* Al(CH3)2Br adsorbed on Al-terminated D023-ZrAl3(110): detailed balance with unit sticking on RPBE//rev-vdW-DF2 (remark: the same calculation in rev-vdW-DF2 missed its lab check on binding energies; some starts fell apart, so it may be short-lived) log10 of the desorption rate constant in s⁻¹ at 200 °C 11.7, log10 of the desorption rate constant in s⁻¹ at 300 °C 12.7, log10 of the desorption rate constant in s⁻¹ at 400 °C 13.4
* AlCpI2 adsorbed on Al-terminated NiAl(100): detailed balance with unit sticking on rev-vdW-DF2 (remark: this method missed its lab check on binding energies; an adsorbate's ring lies on the surface, and has nearly left its metal) log10 of the desorption rate constant in s⁻¹ at 200 °C -17.8, log10 of the desorption rate constant in s⁻¹ at 300 °C -11.3, log10 of the desorption rate constant in s⁻¹ at 400 °C -6.7
* AlCpCl2 adsorbed on Al-terminated Ni2Al3(10-11): detailed balance with unit sticking on r²SCAN+rVV10//rev-vdW-DF2 (remark: the same calculation in rev-vdW-DF2 missed its lab check on binding energies) log10 of the desorption rate constant in s⁻¹ at 200 °C -8.8, log10 of the desorption rate constant in s⁻¹ at 300 °C -4.4, log10 of the desorption rate constant in s⁻¹ at 400 °C -1.4
* Si/Ti-terminated Ti5Si3(0001) with adsorbed CO: detailed balance with unit sticking on rev-vdW-DF2 (remark: this method missed its lab check on binding energies; the program warned about an electronic state) log10 of the desorption rate constant in s⁻¹ at 200 °C -10.8, log10 of the desorption rate constant in s⁻¹ at 300 °C -6.0, log10 of the desorption rate constant in s⁻¹ at 400 °C -2.7